Simulation summary

compound  symmetry  case  functional  result
Ba3CaTa2O9  P-3m1  W substituting for Ta, 1 in 6  HSE06 hybrid DFT  theoretical largest E_g near the Fermi energy 3.136 eV; theoretical E_LUMO − E_HOMO 1.381 eV; total spin magnetic moment of the cell 1 μ_B; largest atomic spin magnetic moment 0.449 μ_B
Al2S2ClBr  Cm  neutral Br-site vacancy (V_Br), periodic cell with 36 atoms  revTPSS  theoretical largest E_g near the Fermi energy 1.458 eV; theoretical E_LUMO − E_HOMO 1.458 eV